- CaSn(BO3)2 (space group R-3), gap: HSE06, wavelength: 589, thickness: 500: r2SCAN calculated Kane energy parameter of the lowest vertical band-to-band transition 2.36 eV
- Hg2Sb4O5Br4 (space group C2/c, No. 15): r2SCAN calculated Kane energy parameter of the lowest vertical band-to-band transition 0.02 eV
- InSn2I5 (space group I4/mcm, No. 140): r2SCAN+rVV10 calculated Kane energy parameter of the lowest vertical band-to-band transition 0.00 eV
- InAl3Se4 (space group R3m, No. 160): r2SCAN+rVV10 calculated Kane energy parameter of the lowest vertical band-to-band transition 0.23 eV
- SnWO4 (space group P21/c), gap: G0W0, wavelength: 589, thickness: 500: r2SCAN calculated Kane energy parameter of the lowest vertical band-to-band transition 0.21 eV
- NaCuIn2O4 (space group P-3m1): r2SCAN calculated Kane energy parameter of the lowest vertical band-to-band transition 0.00 eV
- alpha-zirconium nitride iodide: r2SCAN+D4 calculated Kane energy parameter of the lowest vertical band-to-band transition 0.55 eV, calculated absorption onset offset E_onset − Eg 0.24 eV
- silver gallium selenide (space group P-4m2, No. 115): r2SCAN+rVV10 calculated Kane energy parameter of the lowest vertical band-to-band transition 3.74 eV, calculated absorption onset offset E_onset − Eg 0.14 eV
- MgGeP2 (space group I-42d): r2SCAN calculated Kane energy parameter of the lowest vertical band-to-band transition 0.00 eV, calculated absorption onset offset E_onset − Eg 0.67 eV
- BaTeI (space group C2/m), gap: HSE06, wavelength: 589, thickness: 500: r2SCAN calculated Kane energy parameter of the lowest vertical band-to-band transition 0.15 eV
- HgSbO3 (space group P-31m, No. 162): r2SCAN calculated Kane energy parameter of the lowest vertical band-to-band transition 3.48 eV
- CdSiSe2S (space group C2221, No. 20): r2SCAN calculated Kane energy parameter of the lowest vertical band-to-band transition 3.24 eV
- BaGa2As2 (space group P21/c, No. 14): r2SCAN calculated Kane energy parameter of the lowest vertical band-to-band transition 0.24 eV
- silver tungstate (space group P1, No. 1), gap: HSE06, wavelength: 589, thickness: 500: r2SCAN calculated Kane energy parameter of the lowest vertical band-to-band transition 0.00 eV
- Mg6Al6Ge4S19 (space group Pm, No. 6), gap: HSE06, wavelength: 589, thickness: 500: r2SCAN+rVV10 calculated Kane energy parameter of the lowest vertical band-to-band transition 0.59 eV
- NaAgTa2O6 (space group R3, No. 146), gap: HSE06, wavelength: 1310, thickness: 500: r2SCAN calculated Kane energy parameter of the lowest vertical band-to-band transition 0.17 eV
- Li2TiS3 (space group C2/c, No. 15): r2SCAN+rVV10 calculated Kane energy parameter of the lowest vertical band-to-band transition 0.00 eV, calculated absorption onset offset E_onset − Eg 0.35 eV
- InZrCl4F (space group C2/m): r2SCAN+rVV10 calculated Kane energy parameter of the lowest vertical band-to-band transition 0.05 eV
- beta-antimony tetroxide (space group C2/c, No. 15): r2SCAN calculated Kane energy parameter of the lowest vertical band-to-band transition 0.09 eV
- LiIn3P2S2 (space group P-4m2, No. 115): r2SCAN+rVV10 calculated Kane energy parameter of the lowest vertical band-to-band transition 5.39 eV, calculated absorption onset offset E_onset − Eg 0.09 eV
- Cs2NiP2 (space group Cmcm, No. 63): r2SCAN calculated Kane energy parameter of the lowest vertical band-to-band transition 0.00 eV, calculated absorption onset offset E_onset − Eg 0.43 eV
- CaMgGe (space group P4/nmm, No. 129): r2SCAN calculated Kane energy parameter of the lowest vertical band-to-band transition 0.00 eV
- Cs2TeI4 (space group P4/mmm, No. 123), gap: HSE06, wavelength: 589, thickness: 500: r2SCAN+rVV10 calculated Kane energy parameter of the lowest vertical band-to-band transition 0.00 eV
- ScP5 (space group P21/m): r2SCAN calculated Kane energy parameter of the lowest vertical band-to-band transition 0.26 eV
- Ba2ZrSnO6 (space group Fm-3m): r2SCAN calculated Kane energy parameter of the lowest vertical band-to-band transition 0.00 eV
- hexagonal cesium cadmium chloride: r2SCAN+rVV10 calculated Kane energy parameter of the lowest vertical band-to-band transition 0.00 eV
- BaPd2S4 (space group P21/m, No. 11): r2SCAN+rVV10 calculated Kane energy parameter of the lowest vertical band-to-band transition 0.00 eV
- Rb4BeP2 (space group R-3m, No. 166): r2SCAN+rVV10 calculated Kane energy parameter of the lowest vertical band-to-band transition 0.00 eV
- TlNi2S3 (space group R-3m, No. 166), gap: HSE06, wavelength: 589, thickness: 500: r2SCAN+rVV10 calculated Kane energy parameter of the lowest vertical band-to-band transition 0.33 eV
- KSn3As3 (space group Pnma, No. 62): r2SCAN+rVV10 calculated Kane energy parameter of the lowest vertical band-to-band transition 0.00 eV
- BSeF (space group Amm2): r2SCAN+rVV10 calculated Kane energy parameter of the lowest vertical band-to-band transition 2.82 eV
- RbCdAs (space group P4/nmm, No. 129): r2SCAN+rVV10 calculated Kane energy parameter of the lowest vertical band-to-band transition 4.64 eV, calculated absorption onset offset E_onset − Eg 0.14 eV